Computed values

NaSr4Sc2B8O18ICl2 (space group P42nm) | r2SCAN | formation energy -2.88 eV/atom
YGaAl (space group P6_3/mmc) | r2SCAN | formation energy -0.66 eV/atom
neodymium zirconium oxide (space group Fd-3m) | r2SCAN | formation energy -3.75 eV/atom [experiment: formation enthalpy -967.24 kcal/mol (298 K)]
CaSnTe2 (space group C2/m) | r²SCAN+rVV10 | formation energy -1.07 eV/atom
BaThN4 (space group C2) | PBEsol | formation energy -0.92 eV/atom
MnSe (space group P63/mmc) | HSE06 | formation energy -1.02 eV/atom [experiment: MnSe (α, Fm-3m): formation enthalpy -174.2 kJ/mol (298.15 K, weighted average of high-temperature measurements, vapour pressure and emf)]
TiTaNb2C2N2 (space group R-3m) | r2SCAN | formation energy -1.02 eV/atom
Nb2CN (space group I41/amd) | r2SCAN | formation energy -0.90 eV/atom
InWN2 (space group P-6m2) | rev-vdW-DF2 | formation energy -0.30 eV/atom
ZrTa4N6 (space group P6322) | r2SCAN | formation energy -1.47 eV/atom
Zr2CN (space group C2/m) | r2SCAN | formation energy -1.52 eV/atom
Li5Ag3Ti4O12 (space group C2/m) | HSE06 | formation energy -2.34 eV/atom
TaB (space group Fm-3m), no spin | r2SCAN | formation energy -0.73 eV/atom
RaNiO(O2) (space group P21/m) | HSE06 | formation energy -1.48 eV/atom
Cd4SeS3 (space group I-42m) | r²SCAN+rVV10 | formation energy -0.77 eV/atom
barium diselenide (space group I4/mcm) | r²SCAN+rVV10 | formation energy -1.63 eV/atom
Hg3V2O6 (space group C2/m) | r2SCAN | formation energy -1.71 eV/atom
Lu2MgAu2Se5 (space group P3m1) | HSEsol | formation energy -1.28 eV/atom
AgGaP2S6 (space group P-31c) | HSE06+D3 | formation energy -0.40 eV/atom
SrCuZn2 (space group R-3m) | PBEsol | formation energy -0.16 eV/atom
KNbS2 (space group P6_3/mmc) | r²SCAN+rVV10 | formation energy -1.42 eV/atom
strontium titanium trioxide (space group R-3c) | HSE06 | formation energy -3.27 eV/atom [experiment: SrTiO3 (Pm-3m): formation enthalpy -1672.4 kJ/mol, or -3.4666 eV/atom (298 K)]
barium boride (space group Pm-3m) | r2SCAN | formation energy -0.50 eV/atom [experiment: formation enthalpy -79.6 kcal/mol (298 K)]
Zr5Al2SiN (space group I4/mcm) | r2SCAN | formation energy -0.79 eV/atom
PbSn2TeSe2 (space group Pnma) | r²SCAN+rVV10 | formation energy -0.45 eV/atom
Ta2Hg (space group I4/mmm) | r2SCAN | formation energy 0.30 eV/atom
Mg3BiSb5 (space group R3m) | r²SCAN+rVV10 | formation energy -0.16 eV/atom
CsSbAs (space group C2/m) | r²SCAN+rVV10 | formation energy -0.48 eV/atom
Ca2TlIn (space group Fm-3m) | r2SCAN | formation energy -0.55 eV/atom
MgIn2P12N22 (space group Pm) | HSE06 | formation energy -0.45 eV/atom
Li2Zn3Ge3P4S4 (space group P-4) | HSE06 | formation energy -0.63 eV/atom
LiMgGeSi2N5 (space group P2_1) | r2SCAN | formation energy -0.99 eV/atom